Simulation summary

* orthorhombic Co6 Sn3 Ti2 Zr1 [Immm, no. 71]: GGA-PBEsol ΔE_mix vs. Fm-3m ZrCo2Sn and Fm-3m TiCo2Sn 8.853 meV atom⁻¹, Poisson's ratio (Voigt–Reuss–Hill average) 0.300, vL (polycrystal) 5.736 km/s, transverse acoustic velocity vT in polycrystalline form 3.063 km/s, elastic Debye temperature θD 422.6 K
* tetragonal Au1 Fe2 Ni3 [P4/mmm, no. 123], constrained to the Fe2Ni3Cu lattice: HSEsol density of electronic states g(E) within roughly 0.2 eV on either side of the Fermi level 0.363 states/eV per atom, spin polarization around the Fermi energy -44.01 %, maximum local spin moment 3.295 Bohr magnetons
* monoclinic Ba1 O9 Si4 [C2, no. 5], constrained to the PbSi4O9 lattice: GW (G0W0@PBEsol) computed energy band gap 7.02 eV
* K5AuI2Br2 [Cm]: BLYP (remark: doubtful: it includes the strain energy of another functional's geometry) E_form -1.51 eV/atom
* V2Ru3Cu [P4/mmm]: HSE cell volume per atom 13.0 Å³/atom
* trigonal F6 In1 Na1 Si1 [P312, no. 149]: r2SCAN0+SOC computed energy band gap 6.15 eV
* monoclinic B4 N3 P1 [Cm, no. 8]: r2SCANh computed smallest valence-to-conduction band gap at the same k-point 1.883 eV
* hexagonal La2 Rb1 Se4 Tl1 [P-6m2, no. 187], constrained to the RbY2TlSe4 lattice: r²SCAN average nearest-neighbour interatomic distance 3.043 Å, mean bond length between the La site and its 6 nearest neighbours 2.961 Å
* tetragonal Mg2 O3 Zn1 [P4/nmm, no. 129], +3% [100] uniaxial strain, lateral dimensions fixed: ωB97X computed smallest valence-to-conduction band gap at the same k-point 9.706 eV
* rhombohedral C2 Si1 V1 [R3m, no. 160]: r2SCAN-L computed energy band gap 0.00 eV
* cubic In1 N1 Y3 [Pm-3m, no. 221]: WC density of electronic states g(E) within roughly 0.2 eV on either side of the Fermi level 0.396 states/eV per atom
* rhombohedral ordered Ga0.75Al0.25As0.75Sb0.25 [R3m, no. 160]: PET-MAD-S 1.6 (machine-learned potential) (remark: without LO-TO splitting) highest optical phonon frequency at Γ 339 cm-1